Simulation summary

HSE06+D3 run on InGa3Te2Se2 (Cm), sheet, 2 layers (remark: doubtful) finished: ionization potential (IP) = 5.79 eV
r2SCAN meta-GGA run on Zr3Ta5C8 (C2/m), neutral C vacancy (site 3 of 4), 48-atom cell finished: average displacement of first-nearest-neighbor atoms away from the defect site = 0.112 Å, largest host-atom relaxation distance = 0.150 Å
PET-OMat-S (machine-learned potential) run on MnCoSi2 (P4/mmm), neutral Co-on-Si antisite, 32-atom cell, from the pure elements finished: ΔEf = 0.66 eV
PBEsol+DMFT run on Sr5Cu2O8 (I4/mmm, no. 139) finished: largest long-lived d-shell local moment in the paramagnetic state = 0.000 Bohr magnetons, largest unscreened (instantaneous) d-shell local moment = 0.808 Bohr magnetons
r²SCAN+rVV10 run on Na2ScSbTe4 (P2/m, no. 10) finished: calculated widest band gap in the vicinity of the Fermi level = 1.227 eV, calculated E_gap (HOMO-LUMO) = 1.227 eV
r²SCAN+D3(BJ) run on Ta2WMo2S10 (Cm, no. 8), two-dimensional crystal, 2 layers finished: calculated band-gap energy = 0.00 eV
r²SCAN+D3(BJ)-ATM run on YAgTe2O8 (I-4), Nb substituting for Te (site 1 of 2), 1 in 8 finished: total magnetic moment per cell = 1 Bohr magnetons, maximum atom-resolved spin moment = 0.176 Bohr magnetons
HSE12s run on NbPdSi (010) (Pnma, no. 62), 9.4 Å film finished: calculated band-gap energy = 0.00 eV
r2SCAN meta-GGA run on BaPtTe (P63/mmc), neutral Ba vacancy, 24-atom cell, from the pure elements (remark: doubtful) finished: ΔEf = 3.74 eV
HSE03 run on Ba2AgSbO6 (100) (I4/m, no. 87), 8.4 Å film finished: calculated band-gap energy = 1.22 eV
DFT (PBEsol) run on ScAuAg, (110) surface slab, about 7 Å thick finished: cell length a = 4.958 Å, unit-cell parameter b = 8.732 Å, average distance from each atom to its closest neighbor = 2.810 Å, thickness d from the bottommost to the topmost atom = 5.007 Å
PET-OMat-S (machine-learned potential) run on LuScO2 (R-3m), (11-20) surface, 3.5 Å film finished: E_surf = 0.93 J m-2